Calculated properties

C6H4ClN3 in P-1, at 1.5 GPa | rVV10 | electron effective mass: 3.24 mₑ
silicon(IV) fluoride in C2/c, #15 | rVV10 | electron effective mass: 0.63 mₑ
post-perovskite magnesium metasilicate, ε = +2.4% along [100], all other strain components zero | AK13 | electron effective mass: 0.44 mₑ
NaBaP in F-43m, #216 | r2SCAN | electron effective mass: 0.26 mₑ
BeHg2Zn2S5 in C2221 | PBEsol | electron effective mass: 0.14 mₑ
Cs<sub>2</sub>Hg<sub>2</sub>Br<sub>2</sub>I<sub>3</sub>Cl in Pm, #6, -0.8% uniaxial deformation along [001] | r2SCAN | electron effective mass: 0.62 mₑ
KCuH<sub>3</sub> in I4/mmm, #139 | vdW-DF2 (remark: doubtful) | electron effective mass: 0.37 mₑ
NaLiLuSbS<sub>4</sub> in P2/m, #10 | r2SCAN | electron effective mass: 0.43 mₑ
CrFCl<sub>2</sub> in Immm, #71, (001) plane strained biaxially by +2%, remaining dimensions unchanged | rev-vdW-DF2 (remark: doubtful) | electron effective mass: 1.07 mₑ
cadmium monosulfide in P3m1, #156 | SG4 | electron effective mass: 0.12 mₑ; vs observed: CdS (phase not stated): electron mass 0.21 m_e (weighted average over directions)
C<sub>3</sub>H<sub>5</sub>AuClN in P2<sub>1</sub>/m, #11 | HLE17 (remark: doubtful) | electron effective mass: 2.69 mₑ
AgCoCl<sub>3</sub> in Cmc2<sub>1</sub>, #36 | rev-vdW-DF2 | electron effective mass: 2.26 mₑ
Na3NbS2Se2 in Cmm2 | r2SCAN | electron effective mass: 2.33 mₑ
wurtzite-stannite Cu2CdGeS4 in Pmn21, -1.6% uniaxial strain along [001] | PBEsol | electron effective mass: 0.10 mₑ
KLiZn<sub>3</sub>O<sub>4</sub> in Cm, #8 | r2SCAN | electron effective mass: 0.32 mₑ
MgCd<sub>4</sub>Zn<sub>2</sub>Te<sub>7</sub> in Imm2, #44, ε = +2% along [100], all other strain components zero | r2SCAN | electron effective mass: 0.11 mₑ
SiCl<sub>2</sub>F<sub>3</sub>I in Cmce, #64, at 0.5 GPa | vdW-DF2 | electron effective mass: 1.44 mₑ
Al3Sc2In2N7 in I4/mmm, +1.5% biaxial strain in the (001) plane | r2SCAN | electron effective mass: 0.37 mₑ
C<sub>4</sub>H<sub>12</sub>F<sub>4</sub>O<sub>2</sub>Se<sub>2</sub>Sn<sub>2</sub> in P-1, #2, -2.4% uniaxial deformation along [100] | rVV10 | electron effective mass: 1.30 mₑ
Si<sub>4</sub>SO<sub>7</sub> in R3, #146 | r2SCAN | electron effective mass: 0.33 mₑ
chalcostibite CuSbS2 in Pnma | PBEsol | electron effective mass: 0.73 mₑ
C<sub>20</sub>H<sub>8</sub>S<sub>2</sub> in P2<sub>1</sub>/c, #14 | r2SCAN+D3(BJ)-ATM (remark: doubtful) | electron effective mass: 9.00 mₑ
wurtzite gallium monophosphide, under +2.25% shear between [1-100] and [11-20] | SCAN (remark: doubtful) | electron effective mass: 0.33 mₑ; vs observed: unstrained GaP (F-43m): electron mass 0.35 m_e (298 K)
Mg<sub>3</sub>ZnAl<sub>2</sub>P<sub>2</sub>N<sub>8</sub> in P1, #1 | HSE06 | electron effective mass: 0.38 mₑ
PbZnOTe in P6<sub>3</sub>mc, #186 | r2SCAN | electron effective mass: 0.34 mₑ
Cu<sub>2</sub>Bi<sub>2</sub>HfO<sub>4</sub>SeS in Cmcm, #63 | PBEsol | electron effective mass: 0.23 mₑ
RbCrS<sub>2</sub>O<sub>8</sub> in P-3, #147, under +3.6% shear between [0001] and [1-100] | r2SCAN (remark: doubtful) | electron effective mass: 7.68 mₑ
YHCl<sub>2</sub> in P6<sub>3</sub>/mmc, #194, ε = +1% along [1-100], all other strain components zero | HSE06+D3(BJ) (remark: doubtful: the result may have an error that comes from the set-up or the analysis) | electron effective mass: 0.97 mₑ
CAl<sub>4</sub>I<sub>6</sub>O in R3m, #160 | rVV10 | electron effective mass: 0.77 mₑ
AgAlSnSe<sub>4</sub> in I-4, #82 | PBEsol | electron effective mass: 0.14 mₑ
B8 magnesium telluride, +1% uniaxial deformation along [11-20] | MN12-L | electron effective mass: 0.33 mₑ
Ag<sub>2</sub>ZrCl<sub>6</sub> in R-3, #148 | r2SCAN+D3(BJ) (remark: doubtful) | electron effective mass: 1.67 mₑ